First-principles data

| Crystal | Space group | expt. | Method | Bandgap calculated with spin–orbit coupling (SOC) [eV] |
|---|---|---|---|---|
| La2Au3Sb | Fmmm | - | HSE06 | 0.00 |
| Ba2Pt4In3 | Cmce | - | r²SCAN | 0.00 |
| MgMnIrO6 | P-31c | - | r²SCAN+U | 0.00 |
| Ti2AuB2 | Cmmm | - | r²SCAN | 0.00 |
| Pd8Si2Sb | C2/m | - | r²SCAN | 0.00 |
| Ba2AlSbAs | P2_1/m | - | HSE06 | 0.00 |
| MnPt5 | Cmmm | - | r²SCAN | 0.00 |
| KLa4Te5 | Immm | - | r²SCAN+rVV10 | 0.00 |
| La2PdPt3P4 | P-4m2 | - | HSE06 | 0.00 |
| Ti4GeBi2 | I4/mcm | - | r²SCAN | 0.00 |
| Sr8Au2Sn | C2/m | - | r²SCAN | 0.00 |
| LaRhSn3 | I4mm | - | r²SCAN | 0.00 |
| Ca5MgCl12 | C2/m | - | HSE06 | 6.70 |
| Au2InTe3 | Cc | - | HSE06 | 0.00 |
| CmFeC2 | Amm2 | - | r²SCAN | 0.00 |
| Co2Pt3 | I4/mmm | - | r²SCAN | 0.00 |
| BaAgSn2S6 | C2/c | - | HSE06 | 0.00 |
| CsCl-type OsSi | - | OsSi (P213): band gap 0.34 eV (direct) | HSE06 | 0.00 |
| UReB4 | Pbam | - | r²SCAN | 0.00 |
| Ta7Cu10Ga34 | Cmmm | - | r²SCAN | 0.00 |
| PdInSb | P4_2/mmc | - | HSE06 | 0.00 |
| KAgPaSe4 | P2_1/m | - | r²SCAN+rVV10 | 0.00 |
| Ba4Ga3Sn | Pmm2 | - | r²SCAN | 0.00 |
| Hf3Pt4Si4 | Immm | - | r²SCAN | 0.00 |